Calculations on monoclinic C<sub>7</sub>H<sub>3</sub>N<sub>2</sub>O<sub>6</sub>Rb (No. 15) with r2SCAN+rVV10 yield a formation energy of -0.42 eV/atom.